First-principles data

GaZn2CuS4 (I-42m, no. 121), vacancy on the Cu sublattice (VCu), in the growth environment that most promotes this defect; r²SCAN with HSE06 band edges; formation energy with Fermi level at valence band top (charge 0): 1.00 eV; formation energy with Fermi level at valence band top (charge -1): 1.11 eV
In2ZnTe3Se (P1, no. 1), N replacing Te (NTe), Wyckoff position 1a at (0.39, 0.36, 0.73), chemical potentials most favourable to the defect; r²SCAN+rVV10 with HSE06 band edges (remark: further charges may be stable); formation energy with Fermi level at valence band top (charge +1): 4.13 eV; formation energy with Fermi level at valence band top (charge 0): 3.24 eV; formation energy with Fermi level at valence band top (charge -1): 3.62 eV
Ti3Mg2O8 (P63mc, no. 186), N replacing O (NO), 2b site at fractional coordinates 1/3, 2/3, 0.79, optimal growth conditions for forming this defect; r²SCAN with HSE06 band edges (remark: further charges may be stable); formation energy with Fermi level at valence band top (charge +3): -2.42 eV; formation energy with Fermi level at valence band top (charge -1): 3.96 eV
SrAl4O7 (C2/c), interstitial O, in the growth that favours it most; r²SCAN with HSE06 band edges (remark: further charges may be stable); formation energy with Fermi level at valence band top (charge 0): 2.37 eV; formation energy with Fermi level at valence band top (charge -1): 4.63 eV; formation energy with Fermi level at valence band top (charge -2): 7.38 eV